Computed values

* Ga$_{3}$BiO$_{6}$ [Pna2$_{1}$, No. 33]: r²SCAN+rVV10 volume 13 Å³ per atom
* Sc$_{8}$N$_{5}$ [R$\bar{3}$m, No. 166]: r²SCAN volume 15 Å³ per atom